Calculated properties

hybrid DFT (HSE06) gives ordered In$_{0.25}$Al$_{0.5}$Ga$_{0.25}$As$_{0.75}$Sb$_{0.25}$ (#8) (remark: doubtful: it includes the strain energy of another functional's geometry) an excess enthalpy over a mechanical mixture of Cm InGa$_3$As$_3$Sb and Cm InAl$_3$As$_3$Sb of 4.147 meV/atom.